Within r²SCAN+D3(BJ)+SOC, Sb substituting for Bi (8-fold site) in CuHf2Bi3 [P-4m2] (1 in 12) is found to have a density of states within about 0.4 eV of the Fermi level of 0.507 states/eV per atom.
Within rev-vdW-DF2, the (11-20) face of Y3PSe2 [P-3m1] (d_slab = 8.0 Å) (remark: doubtful: it includes the strain energy of another functional's geometry) is found to have a surface energy of 1.31 J/m².
Within PET-OMat-S (machine-learned potential), P substituting for As (4-fold site) in Ca2TiRh4As3 [P-4m2] (1 in 9) is found to have a substitution energy of -0.36 eV.
HfZrN [P3m1] was studied in sX-LDA, where its density of states within about 0.2 eV of the Fermi level equals 0.779 states/eV per atom and its mean Fermi velocity equals 3.509 10⁵ m/s.
A neutral Au vacancy (10-fold site) in Au8CuSn2 [Immm] (33-atom cell) was studied in r2SCAN meta-GGA, where its mean outward shift of the defect site's first shell of neighbours equals -0.108 Å and its largest shift of a host atom equals 0.338 Å.
Within DFT (PBEsol), a substitutional germanium impurity at the aluminum site (Ge_Al) in AgAuAl2O4 [P-6m2] (substitution level 1/8) (remark: doubtful: two programs disagree under PBEsol) is found to have a substitution energy of 4.60 eV.
A sheet of MgSn3O4 was studied in SCAN+rVV10, where its ionization potential equals 5.28 eV.
Zr2TaMoC4 [R3m] was studied in optB88-vdW (remark: doubtful: it includes the strain energy of another functional's geometry), where its formation energy equals -0.70 eV per atom.
W substituting for In in wurtzite InN [P63mc] (1 in 18) was studied in HSE06 hybrid DFT (remark: doubtful: it includes the strain energy of another functional's geometry), where its substitution energy equals 1.64 eV.
A neutral silicon-on-tellurium antisite (Si_Te) in BaAg2SiSe2Te2 [C2] (32-atom simulation cell, with respect to the elemental phases) was studied in PET-OMAD-S (machine-learned potential), where its formation energy equals 1.88 eV.
The (100) surface of Ta4Nb4Mo [I4/mmm] (9.8 Å film) was studied in HSE12, where its theoretical band gap equals 0.00 eV.
Within rev-vdW-DF2, a (101) film of YNi2Cu4 (about 8 Å thick (on the ordered crystal's own axes)) is found to have a density of states within about 0.2 eV of the Fermi level of 0.644 states/eV per atom.
A neutral C vacancy (next to 2 Hf and 4 Ti) in Hf3Ti2C2N3 [Imm2] (50-atom cell, from the pure elements) was studied in r2SCAN meta-GGA, where its formation energy equals 1.39 eV.
A substitutional gold impurity at the mercury site (Au_Hg) in Mg2CdHgSe4 [I-42m] (substitution level 1/4) was studied in r²SCAN+rVV10, where its substitution energy equals 1.59 eV.
Within r²SCAN+D3(BJ), a sheet of Bi2Sb2Se3Te3 [P2/m] (1-layer) is found to have a cleavage energy of 0.33 J/m².
Within HSE06 hybrid DFT, Ba substituting for K (site 2 of 3) in K5F4Cl [R-3m] (1 in 15) is found to have a theoretical gap between filled and empty levels of 0.000 eV.